B2GP-PLYP-D3(BJ)//ωB97X-D3(BJ) gives cleavage of the Hf(NCO)–NCO bond in gas-phase Hf(NCO)2 (remark: not checked against measurements) a bond dissociation energy at 0 K of 5.56 eV. B2GP-PLYP-D3(BJ)//ωB97X-D3(BJ) predicts that the gas-phase dissociative ionization e⁻ + Ga(CH2SiMe3)Cl2 → Ga(CH2SiMe3)Cl⁺ + Cl + 2 e⁻ (remark: not checked against measurements) has an Eth (thermochemical, 0 K) of 10.90 eV.